r2SCAN predicts that hexagonal Y5Si3H (No. 193) has an Y 4d PDOS at EF (states/eV/Y atom) of 0.75, a Si 3p PDOS at EF (states/eV/Si atom) of 0.068 and a H 1s PDOS at EF (states/eV/H atom) of 0.005.
r2SCAN gives orthorhombic Au14CuSi (No. 38) a 3d orbital population per Cu atom (occupied states) of 9.8, a copper 3d band centre (filled states only, Fermi level at zero) of -2.30 eV, a 5d orbital population per Au atom (occupied states) of 9.7, a gold 5d band centre (filled states only, Fermi level at zero) of -4.48 eV, a 3p orbital population per Si atom (occupied states) of 3.0 and a silicon 3p band centre (filled states only, Fermi level at zero) of -5.27 eV.
r2SCAN gives trigonal Pd4Mg3Y2 (No. 164) (remark: elastically unstable) a C11 of 119 GPa, a C12 of 82.6 GPa, a C13 of 63.3 GPa, a C33 of 108 GPa, a C44 of 11.5 GPa and a C14 of 16.4 GPa.
r2SCAN predicts that tetragonal Rh6TiGe (No. 123) has a product of resistivity and electron mean free path along the least favourable axis of 13.4 ×10⁻¹⁶ Ω m².
r2SCAN gives tetragonal Au2IrSc3 (No. 123) (remark: elastically unstable) a C11 of 133 GPa, a C12 of 156 GPa, a C13 of 114 GPa, a C33 of 175 GPa, a C44 of 60.8 GPa and a C66 of 53.6 GPa.
r2SCAN+rVV10 gives orthorhombic AgBa4Se3 (No. 47) a plasma energy of 1.80 eV, a square root of the mean-square Fermi velocity of 2.78 ×10⁵ m/s, a ρ0 × λ of 46.0 ×10⁻¹⁶ Ω m², a lowest free-carrier plasma energy of 1.49 eV, a plasma frequency along the direction where it is highest of 2.16 eV and a ρ × λ (best axis) of 32.6 ×10⁻¹⁶ Ω m².
r2SCAN gives hexagonal AlZrMg (No. 189) an E_f of -0.2 eV atom⁻¹.
r2SCAN gives La2Ru3Ir (R-3m) a closest Ru–Ru contact distance of 2.66 Å, a minimum ruthenium–iridium bond distance d_min of 2.77 Å and a minimum lanthanum–iridium bond distance d_min of 3.14 Å.